Formula & Space group & System & Theory & Remark & Result \\
\hline
ordered CaS0.5Se0.5 & R-3m, rhombohedral & -1.5% (0001) biaxial strain & r²SCAN & - & volume 24 Å³ per atom \\
NaCrTiS4 & Cm, monoclinic & 10 GPa & r²SCAN & - & lowest optical phonon at the zone centre (negative if imaginary) 100.2 cm⁻¹ \\
Cs2KMoBr3F3 & Fmm2, orthorhombic & - & r²SCAN & doubtful: two programs disagree under PBEsol & largest spin moment on one atom 1.902 μB \\
MgZnO2 & Cmmm & -0.5% biaxial strain in the (001) plane & PET-MAD-S 1.6 (machine-learned potential) & - & volume 12 Å³ per atom \\
ordered MgS0.25Te0.5Se0.25 & Pm, monoclinic & - & SevenNet-l3i5 (machine-learned potential) & - & volume 29 Å³ per atom \\
TaAg & P4/mmm & - & HSE06 & - & formation energy 0.5 eV per atom \\
InGeCrF6 & P3, trigonal & - & TM & - & net magnetic moment 0.3 μB per atom \\
Ca6SeTe2S3 & C2, monoclinic & - & PBEsol & - & formation energy -2.0 eV per atom \\
Ga3AlPAs3 & Pmm2 & -0.75% uniaxial strain along [010] & LDA & - & energy relative to the unstrained cell 0.477 meV/atom; uniaxial stress, positive in tension -0.918 GPa \\
LiLaO2 & R-3m, rhombohedral & - & WC & - & volume 18 Å³ per atom \\
Mg2AsPS6 & R3, rhombohedral & - & rVV10 & - & mean electron effective mass 0.73 electron masses \\
wolframite-type ScNbO4 & P2/c, monoclinic & - & r²SCAN & - & shear modulus (Hill average) 69.20 GPa; Young's modulus (Hill average) 183.9 GPa; Poisson's ratio (Hill average) 0.329; longitudinal speed of sound in a polycrystal 7.539 km/s; transverse speed of sound in a polycrystal 3.804 km/s; elastic Debye temperature 559.6 K \\